crystal  symmetry  case  method  remark  result
PoGa2Se4  I4/m  -  TASK  -  conduction-band effective mass 0.36 m_e
HfRb₂Cl₂I₄  C2/m, no. 12  uniaxial strain ε = +1% along [100]  DFT-HSE06  -  cell volume per atom 40.9 A^3/atom
SnSbSe₃  R3̄, no. 148  -  mTASK  doubtful: the gap is so narrow that the bands may be inverted  conduction-band effective mass 0.11 m_e
rock-salt PbTe  Fm-3m  +3.6% uniaxial strain along [111], other dimensions held  DFT-r2SCAN  -  average distance from each atom to its closest neighbor 3.307 angstrom; shortest Pb nearest-neighbour distance 3.307 angstrom; maximum distance from Pb to its first-shell neighbors 3.307 angstrom